alpha-quartz SiO2 (No. 154), Re atom occupying a Si lattice site (ReSi), charge -1, spin 2, about C2 symmetry, nucleus: O with 2 Si at 1.60 to 1.62 Å, 4.04 Å from the atom with the most spin, mean of 2 alike by r²SCAN on HSE06 geometries (remark: the ground state is unsure; in a test radical the isotropic part was over 25% off the all-electron value) => ¹⁷O Fermi contact term -1.06 MHz, ¹⁷O dipolar hyperfine coupling T (A∥ = a_iso + 2T) -0.24 MHz
alpha-Al2O3, Si–vacancy complex (SiAl–VAl), charge 0, spin 1, about C1 symmetry, nucleus: O with 4 Al at 1.85 to 2.08 Å, 2.3 Å from the atom with the most spin, mean of 2 alike by r²SCAN on HSE06 geometries (remark: in a test radical the isotropic part was over 25% off the all-electron value) => ¹⁷O Fermi contact term -17.9 MHz, ¹⁷O dipolar hyperfine coupling T (A∥ = a_iso + 2T) -11.9 MHz
monoclinic HfO2 (P21/c), Co on Hf's site, charge +2, spin 3/2, about C1 symmetry, nucleus: O with 1 Co at 1.97 Å and 2 Hf at 2.30 to 2.44 Å, 1.97 Å from the atom with the most spin by DD-PBE0 on HSE06 geometries (remark: a lower, rearranged state exists; the ground state is unsure) => ¹⁷O Fermi contact term -20.5 MHz, ¹⁷O dipolar hyperfine coupling T (A∥ = a_iso + 2T) -42.6 MHz, eQV_zz/h at the ¹⁷O nucleus -12.8 MHz, net unpaired spin inside the atomic Voronoi polyhedron 0.893 electrons
bixbyite In2O3, Mg–vacancy complex (MgIn–VIn), charge 0, spin 1, on the In site with 6 O at a mean 2.18 Å and the In site with 6 O at a mean 2.19 Å, about C1 symmetry, nucleus: O with 3 In at 2.06 to 2.15 Å, 3.61 Å from the atom with the most spin by r²SCAN on HSE06 geometries (remark: in a test radical the isotropic part was over 25% off the all-electron value) => ¹⁷O Fermi contact term -4.56 MHz, ¹⁷O dipolar hyperfine coupling T (A∥ = a_iso + 2T) -4.25 MHz